Calculated properties

compound & space group & functional & formation energy [eV per atom] \\
\hline
InO7ScSi2 & C2 & DFT (LDA) & -3.08 \\